Simulation summary

DFT (r2SCAN) gives NbW4Cr5 (space group P4/mmm) a crystal density of 13.06 g cm⁻³, an average nearest-neighbor distance ⟨d_NN⟩ of 2.608 angstrom, an a-axis length of 3.022 angstrom, a c lattice constant of 15.15 angstrom and an average of the 8 shortest interatomic distances from the Cr site of 2.620 angstrom.
DFT (r2SCAN) predicts that Sn5Ge2Pb3 (space group R3m) has a crystal density of 6.490 g cm⁻³, an average nearest-neighbor distance ⟨d_NN⟩ of 2.790 angstrom, an a-axis length of 4.601 angstrom, a c lattice constant of 56.95 angstrom and an average of the 4 shortest interatomic distances from the Pb site of 2.887 angstrom.
As measured, Rh3Al (phase not stated) has a density of 10.089 g/cm³ (X-ray). DFT (r2SCAN) gives Rh3Al (space group Pmmn) a crystal density of 10.15 g cm⁻³, an average nearest-neighbor distance ⟨d_NN⟩ of 2.660 angstrom, an a-axis length of 4.378 angstrom, a unit-cell edge length b of 5.442 angstrom, a c lattice constant of 4.610 angstrom and an average of the 12 shortest interatomic distances from the Rh site of 2.689 angstrom.
DFT (r2SCAN) gives Zr2PdMn3Al2 (space group P3m1) a crystal density of 6.072 g cm⁻³, an average nearest-neighbor distance ⟨d_NN⟩ of 2.639 angstrom, an a-axis length of 4.332 angstrom, a c lattice constant of 8.545 angstrom and an average of the 11 shortest interatomic distances from the Mn site of 2.797 angstrom.
DFT (PBEsol) gives Pb2MgSnTe4 (space group R3m) a crystal density of 7.149 g cm⁻³, an average nearest-neighbor distance ⟨d_NN⟩ of 3.107 angstrom, an a-axis length of 4.444 angstrom, a c lattice constant of 43.51 angstrom and an average of the 6 shortest interatomic distances from the Mg site of 3.010 angstrom.
DFT (r2SCAN) predicts that K2NiCl4 (space group I4/mmm) has a crystal density of 2.575 g cm⁻³, an average nearest-neighbor distance ⟨d_NN⟩ of 2.614 angstrom, an a-axis length of 4.834 angstrom, a c lattice constant of 15.38 angstrom and an average first-shell bond length around the Cl site of 2.414 angstrom.
DFT (r2SCAN) predicts that RuCo2CuRh2Al6 (space group Pmm2) has a crystal density of 7.158 g cm⁻³, an average nearest-neighbor distance ⟨d_NN⟩ of 2.503 angstrom, an a-axis length of 2.968 angstrom, a unit-cell edge length b of 5.862 angstrom, a c lattice constant of 8.668 angstrom and an average of the 14 shortest interatomic distances from the Cu site of 2.738 angstrom.
DFT (PBEsol) gives Co2Fe4Ni3 (space group C2/m) a crystal density of 8.895 g cm⁻³, an average nearest-neighbor distance ⟨d_NN⟩ of 2.440 angstrom, an a-axis length of 12.95 angstrom, a unit-cell edge length b of 2.440 angstrom, a c lattice constant of 6.803 angstrom and a β (conventional cell) of 116.0 degrees.
DFT (PBEsol) predicts that Li3NbS2Se2 (space group Cmm2) has a crystal density of 2.456 g cm⁻³, an average nearest-neighbor distance ⟨d_NN⟩ of 2.379 angstrom, an a-axis length of 8.417 angstrom, a unit-cell edge length b of 8.838 angstrom, a c lattice constant of 6.105 angstrom and an average of the 4 shortest interatomic distances from the Li site of 2.558 angstrom.
DFT (r2SCAN) gives Sc6ZnS2 (space group P-62m) (P-62m-type order, 67% pairs of dissimilar atoms) a crystal density of 3.872 g cm⁻³, an average nearest-neighbor distance ⟨d_NN⟩ of 2.727 angstrom, an a-axis length of 7.258 angstrom and a c lattice constant of 7.506 angstrom.
DFT (r2SCAN) predicts that Ir2CoAl2 (space group I4/mmm) has a crystal density of 12.08 g cm⁻³, an average nearest-neighbor distance ⟨d_NN⟩ of 2.546 angstrom, an a-axis length of 3.170 angstrom, a c lattice constant of 13.60 angstrom and an average of the 14 shortest interatomic distances from the Ir site of 2.795 angstrom.
DFT (r2SCAN) gives Ba2Mg2Sb2O (space group I4/mmm) a crystal density of 5.072 g cm⁻³, an average nearest-neighbor distance ⟨d_NN⟩ of 2.672 angstrom, an a-axis length of 4.696 angstrom, a c lattice constant of 17.31 angstrom and an average of the 2 shortest interatomic distances from the Mg site of 2.348 angstrom.
DFT (r2SCAN) predicts that LaCu2BiO2S2 (space group Cmm2) has a crystal density of 7.179 g cm⁻³, an average nearest-neighbor distance ⟨d_NN⟩ of 2.340 angstrom, an a-axis length of 5.544 angstrom, a unit-cell edge length b of 16.60 angstrom, a c lattice constant of 8.610 angstrom and an average of the 4 shortest interatomic distances from the S site of 2.397 angstrom.
Experimentally, FeSi2 (Cmce) has a density of 4.75 g/cm³ (pycnometry). DFT (r2SCAN) gives FeSi2 (space group C2/m) a crystal density of 5.153 g cm⁻³, an average nearest-neighbor distance ⟨d_NN⟩ of 2.306 angstrom, an a-axis length of 8.366 angstrom, a unit-cell edge length b of 2.808 angstrom, a c lattice constant of 7.029 angstrom and a β (conventional cell) of 119.0 degrees.
DFT (PBEsol) gives AgCdSbSe2 (space group P2_1/m) (remark: doubtful) a crystal density of 7.011 g cm⁻³ and an a-axis length of 5.927 angstrom.
r²SCAN+rVV10 predicts that W5Se6Te4 (space group P-3m1) has a crystal density of 9.256 g cm⁻³, an average nearest-neighbor distance ⟨d_NN⟩ of 2.607 angstrom, an a-axis length of 3.398 angstrom, a c lattice constant of 34.14 angstrom and an average of the 6 shortest interatomic distances from the W site of 2.621 angstrom.